Computed values

LaLu3Te4F4 in Imm2 by HSE06 -> calculated bandgap 1.61 eV
Sc2Se3 in #71, +1% [010] uniaxial strain by r2SCAN -> atomic volume 24.7 Å3/atom
YSc3Al4Si4 in Cm by r2SCAN -> mean bond length between the Si site and its 9 nearest neighbours 2.753 angstrom
Cs3Cu2P2Rb in #6, under biaxial strain of -3.6% in the (100) plane by r2SCAN+D4 (remark: doubtful) -> relative permittivity εr (electronic contribution, averaged over directions) 6.187, static refractive index n(0) averaged over directions 2.487
CMo2 in #164, in the Ta2C lattice by SG4 -> density of states N(E) averaged over approximately EF ± 0.2 eV 0.608 states/eV per atom, average Fermi velocity 5.333 10⁵ m/s, direction-averaged ωp 6.021 eV, ωp (basal plane) 5.682 eV, c-axis unscreened plasma energy 6.647 eV, direction-averaged ρλ 7.938 10⁻¹⁶ Ω m²
Cd2HgMg3S6 in #12 by PBEsol -> atomic volume 23.9 Å3/atom
FeSi2 in #136 by r2SCAN -> heat of formation 0.04 eV/atom [experiment: FeSi2 (Cmce): formation enthalpy = -18.6 kcal/mol (298 K)]
ordered PtS1.25Te0.75 in #156 by rVV10 -> heat of formation -0.33 eV/atom
Cs3F3O3Te in #146 by SevenNet-l3i5 (machine-learned potential) -> heat of formation -1.99 eV/atom
CsH2I in #59, under biaxial strain of +2.4% in the (001) plane by MS2 -> atomic volume 32.7 Å3/atom
CaNi2O7Sn2 in #139 by rigid-ion Morse (force field) (remark: not the ground state; without LO-TO splitting) -> highest optical phonon frequency at Γ 832 1/cm
InN4ScY2 in #123, under biaxial strain of -1.5% in the (001) plane by r2SCAN -> cell length a 4.693 angstrom, cell length c 4.785 angstrom, density 6.202 g/cm³, mean nearest-neighbor separation 2.346 angstrom, minimum first-shell coordination distance d_min of In 2.346 angstrom, longest center-to-vertex distance in the In coordination polyhedron 2.392 angstrom